α-cristobalite SiO2(101) with 4.9 single silanols per nm², band of the bend of OH bonded to Hf and Si (one mode per cell) at the reacting site after the step O-HfCl3* + H → O-HfCl2* + HCl (earlier: HfCl4 binds at O-H and loses Cl as HCl), 1.6 nm² cell by PBEsol (remark: such values missed their lab check in r2SCAN+rVV10; the product may have lower forms) -> harmonic wavenumber 1079 cm-1